Calculated properties

According to r2SCAN+rVV10 on rescaled PBEsol geometries, an atomic F adsorbate on the (110)-oriented surface of cubic nickel monoaluminide (NiAl) (Pm-3m, #221) (unreconstructed, with the step along [1-11], on the vicinal (5 4 -1) surface with terraces 10.5 Å wide, one F per 9.9 Å of step) (remark: this method missed its lab check) has an E_terrace − E_step (total energies at the most stable site of each kind, positive if the step is preferred) of 0.66 eV, a change in step energy per unit length on moving F from the terrace to the step of -67 meV/Å, a log10 enrichment factor of the preferred step site over the preferred terrace site from dilute-limit Boltzmann statistics at 25 °C of 11.2, a log10 enrichment factor of the preferred step site over the preferred terrace site from dilute-limit Boltzmann statistics at 200 °C of 7.1 and a log10 enrichment factor of the preferred step site over the preferred terrace site from dilute-limit Boltzmann statistics at 400 °C of 5.0.
According to PBEsol, adsorbed atomic I on the (0001) surface of Ru (P63/mmc) (unreconstructed, with the A step (close-packed, with a square microfacet), on the vicinal (01-19) surface with terraces 10.5 Å wide on average, between A and B steps in turn, one I per 8.1 Å of step) (remark: the same calculation in r2SCAN+rVV10 missed its lab check) has an E_terrace − E_step (total energies at the most stable site of each kind, positive if the step is preferred) of 0.20 eV, a change in step energy per unit length on moving I from the terrace to the step of -25 meV/Å, a log10 enrichment factor of the preferred step site over the preferred terrace site from dilute-limit Boltzmann statistics at 25 °C of 3.4, a log10 enrichment factor of the preferred step site over the preferred terrace site from dilute-limit Boltzmann statistics at 200 °C of 2.1 and a log10 enrichment factor of the preferred step site over the preferred terrace site from dilute-limit Boltzmann statistics at 400 °C of 1.5.